Computed values

r2SCAN+rVV10 run on MnTe2 (Fd-3m) finished: magnetization M = 1.03 μB per atom
GGA-PBEsol run on TaV2CrN4 (R3m), on the lattice of TaNb2CrN4 (remark: doubtful) finished: magnetization M = 0.10 μB per atom
HSE06 run on Gd3ZrO (#115) finished: magnetization M = 0.00 μB per atom
PBEsol+SOC run on CuFeBi (#129), uniaxial [001] strain of +1.6% finished: magnetization M = 0.81 μB per atom
r²SCAN run on Li2MnSiSe4 (I-42m) finished: magnetization M = 0.62 μB per atom
HSE06 run on CuAl2O4 (copper(II) aluminate) (#227), uniaxial [001] strain of -0.5% finished: magnetization M = 0.14 μB per atom
LDA run on CoNi3Se4 (P-43m), -1% biaxial strain in the (110) plane finished: magnetization M = 0.13 μB per atom
r²SCAN run on TaCo4Ge5 (#123) finished: magnetization M = 0.36 μB per atom
r²SCAN run on Na4NiO4 (#12) finished: magnetization M = 0.22 μB per atom
r²SCAN run on Co2Pd6Ni (Fmmm), +1.5% biaxial strain in the (001) plane, other dimensions held finished: magnetization M = 0.77 μB per atom
GGA-PBEsol run on Y2Mo2O7 (#227), under an applied pressure of 10 GPa finished: magnetization M = 0.36 μB per atom
GGA-PBEsol run on Co3Al2Si (#164) finished: magnetization M = 0.20 μB per atom
r²SCAN run on MnPd (#123), under an applied pressure of 6 GPa (remark: not the ground state; doubtful: it relaxed to a cell whose proportions differ from the given one's by over 8%) finished: magnetization M = 2.28 μB per atom
LDA (VWN) run on Ir2CoNiAl4 (#99) finished: magnetization M = 0.05 μB per atom
HSE06 run on Li2ReI6 (P-31m) (remark: not the ground state) finished: magnetization M = 0.33 μB per atom
vdW-DF2 run on MnFe3PtNi3 (#44), -1% (001) biaxial strain finished: magnetization M = 1.55 μB per atom
r²SCAN run on FeIn5 (#140) finished: magnetization M = 0.38 μB per atom
TM run on Y2MnS4 (#36), FM spin arrangement finished: magnetization M = 0.71 μB per atom
vdW-DF run on MoCo3Pt4 (I4/mmm) finished: magnetization M = 0.69 μB per atom
LDA run on D03-ordered triiron aluminide, +2% biaxial strain parallel to (111), zero out-of-plane strain finished: magnetization M = 1.30 μB per atom [measured: unstrained Fe3Al (Fm-3m): saturation moment per atom = 1.3 μB]
rev-vdW-DF2 run on Hf2V2SSe7 (#156) (remark: doubtful: the cell isn't fully relaxed) finished: magnetization M = 0.13 μB per atom
GGA-PBEsol run on Mn3Co4Pt (#115), under +4.5% shear between [100] and [001] (remark: doubtful: a reported test of magnetic order or of stability may not show what is said of it) finished: magnetization M = 0.25 μB per atom
HISS run on GdSiO (#12) finished: magnetization M = 0.00 μB per atom
r²SCAN run on BaCo2Ge (#194), under an applied pressure of 6 GPa (remark: doubtful) finished: magnetization M = 0.81 μB per atom